Calculated properties

| Formula | Symmetry | Theory | Result |
|---|---|---|---|
| AcBrCl2 | Pm | r2SCAN+rVV10 | K/μ 1.93; speed of sound (longitudinal) 3.22 km/s; transverse elastic wave velocity v$_t$ 1.78 km/s; average elastic wave velocity v$_m$ 1.99 km/s; θ$_D$ 190 K; minimal lattice thermal conductivity (k$_{min}$) 0.39 W m-1 K-1 |
| MgAl$_2$S$_4$ (magnesium thioaluminate) | R$\bar{3}$m | r2SCAN+SOC | VB spin splitting 0.00 meV; k-linear spin-splitting coefficient of the valence band 0.00 eV Å; magnitude of the conduction-band spin splitting 0.00 meV; spin-splitting coefficient α for conduction electrons 0.00 eV Å |
| Y$_3$AgAl$_8$ | R3m | r2SCAN meta-GGA | reflectance trough wavelength 410 nm; reflectance at the dip minimum 57 % |
| Pd$_{13}$In$_2$ | P$\bar{1}$ | r2SCAN meta-GGA | atomic volume 15.5 Å³ per atom |
| Ca$_4$AsTe$_2$Br | P2/m | r2SCAN+rVV10 | theoretical spin-orbit-corrected direct band-gap energy 1.07 eV |
| Y3NS3 | P21/c | r2SCAN shifted to the HSE06 gap | index of refraction along b at a wavelength of 589 nm 2.48; index of refraction at 589 nm along a principal axis tilted 46° from a 2.51; refractive index at 589 nm at 30° to the c axis 2.53 |
| La$_2$FeGeO$_6$ | P$\bar{1}$ | r2SCAN+U shifted to the HSE06 gap | refractive index at 589 nm at 25° to the c axis 2.12; principal refractive index at 589 nm (57° from b) 2.15; principal refractive index at 589 nm (60° from b) 2.17 |
| Y3Mg2VS8 | R-3m | r2SCAN meta-GGA | average QTAIM charge of Y 2.04 e; average QTAIM charge of Mg 1.69 e; average QTAIM charge of V 1.60 e; average QTAIM charge of S -1.39 e |
| C$_{16}$H$_{13}$BF$_2$O$_3$ | P$\bar{1}$ | HSE06 hybrid DFT | theoretical smallest valence-to-conduction band separation at the same k-point 2.56 eV; theoretical energy gap including spin-orbit interaction 2.47 eV |
| Sr$_2$CaPd$_4$Ga$_3$ | P$\bar{4}$m2 | r2SCAN meta-GGA | free-carrier plasma frequency 3.94 eV; RMS Fermi velocity 4.91 ×10⁵ m/s; ρ$_0$ × λ 16.3 ×10⁻¹⁶ Ω m²; lowest Drude plasma frequency 3.50 eV; maximum plasma energy ħω_p 4.14 eV; resistivity–mean free path product along the best axis 14.6 ×10⁻¹⁶ Ω m² |
| Pd$_2$Pt$_3$Ge$_2$ | C2/m | r2SCAN meta-GGA | volume-normalized absorption cross section of a small nanosphere in water (400–700 nm) 18 μm²/μm³; volume-normalized absorption cross section of a small nanosphere in water (700–1350 nm) 5.9 μm²/μm³ |
| Sc$_3$VC$_4$ | Immm | r2SCAN meta-GGA | free-carrier plasma frequency 1.84 eV; RMS Fermi velocity 2.22 ×10⁵ m/s; ρ$_0$ × λ 35.7 ×10⁻¹⁶ Ω m²; lowest Drude plasma frequency 1.66 eV; maximum plasma energy ħω_p 2.11 eV; resistivity–mean free path product along the best axis 26.8 ×10⁻¹⁶ Ω m² |